Calculated properties

Q: What does rSCAN give for CoNiCu (P3m1) (under an applied pressure of 12 GPa)?
A: The net spin moment is 0.8 μB per atom.

Task: estimate the HSE06@PBE result for an isolated sheet of Sn3S4Se2.
Answer: computed lowest direct bandgap 1.734 eV